Simulation summary

1. Ge3Se2S in Amm2: LDA (remark: doubtful: it includes the strain energy of another functional's geometry) formation energy -0.2 eV per atom
2. Sc3SnC2 in P63/mmc: SevenNet-l3i5 (machine-learned potential) (remark: without LO-TO splitting) highest zone-center phonon 524 cm⁻¹
3. Zr2Nb2B3 in C2/m: r2SCAN mean distance from the B site to its 6 nearest neighbours 2.357 Å
4. MoVTe4 in P-3m1, -2% biaxial strain in the (0001) plane: PBEsol+DMFT calculated band gap 0.0 eV
5. K2ScTlCl6 in R3, R3 order with 20% unlike pairs: PBEsol volume 30 Å³ per atom
6. ordered Cd0.75Zn0.25Se in R3m: PBEsol elastic Debye temperature 197.1 K
7. TaAu6Sb in P4/mmm: WC density of states within about 0.2 eV of the Fermi level 0.723 states/eV per atom
8. LaHfP2 in R-3m: LDA (remark: doubtful: it includes the strain energy of another functional's geometry) formation energy -1.5 eV per atom
9. MoReSe2Te2 in P-6m2: r2SCAN calculated band gap 0.0 eV
10. ZnIn2GeO6 in R3: PBEsol calculated smallest direct gap 1.538 eV
11. HfZr2SSe5 in P3m1: LDA electron effective mass 0.47 electron masses
12. CuSiO3 in R3c: PBEsol bulk modulus 238 GPa
13. Ta8V in I4/mmm: SG4 density of states within about 0.2 eV of the Fermi level 1.399 states/eV per atom
14. WRuCo in P6_3/mmc: r2SCAN volume 13 Å³ per atom
15. Ti8CdCu3 in C2/m: PBEsol calculated band gap 0.0 eV
16. SnPbCd2Br4I4 in P-1, +0.75% biaxial strain in the (100) plane: r2SCAN+rVV10+SOC hole mass (harmonic mean over directions) 1.181 m_e
17. CaMnZnF6 in P312: MACE-MPA-0 (machine-learned potential) elastic constant C44 41.34 GPa, Poisson's ratio (Hill average) 0.316, longitudinal speed of sound in a polycrystal 5.709 km/s, transverse speed of sound in a polycrystal 2.961 km/s, elastic Debye temperature 406.6 K
18. Fe10SnPb in C2/m: SevenNet-l3i5 (machine-learned potential) (remark: doubtful: it relaxed to a cell whose proportions differ from the given one's by over 8%) volume 13 Å³ per atom
19. γ-manganese(IV) oxide in C2/m: r2SCAN (remark: not the ground state) lattice constant a 13.47 Å, lattice constant b 2.856 Å, lattice constant c 4.528 Å, density 4.981 g/cm³, mean distance to the nearest neighbour 1.881 Å, β of the conventional cell 93.53 °; vs measured: MnO2 (pyrolusite, P42/mnm): density 5 g/cm³
20. Cd3Pb2Se5 in Imm2: r2SCAN formation energy -0.6 eV per atom
21. ordered Mg0.5Hg0.5Se in I-42d: r2SCANh calculated band gap 1.7 eV
22. In2GaAl2P5 in I-4m2: r2SCAN hole mass (harmonic mean over directions) 0.278 m_e
23. ZnHg4S2Se3 in I-4m2: r2SCAN lattice constant a 4.196 Å, lattice constant c 30.30 Å, density 7.277 g/cm³, mean distance to the nearest neighbour 2.565 Å
24. Sc2MnRuCo4C2 in I4/mmm: r2SCAN magnetic moment 0.5 μB per atom